Simulation summary

formula & space group & system & method & remark & result & lab value \\
\hline
GdBi18Sb5Se36 & Pm & - & r²SCAN+rVV10 & the magnetic order is undecided & net moment 0.12 μB per atom & - \\
Y$_{7}$Pd$_{3}$ & No. 186 & ISPIN = 1 & DFT (r2SCAN) & - & density 5.77 g/cm³; cohesive energy 4.66 eV/atom; states at Fermi level 1.915 per eV per atom & - \\
fluorite calcium fluoride & - & - & hybrid DFT (HSE06) & - & calculated band gap 9.53 eV & band gap 12.5 eV \\
Ca$_{7}$MnTaW$_{7}$O$_{32}$ & No. 1 & - & r²SCAN+U+rVV10 & - & bulk modulus 88 GPa & - \\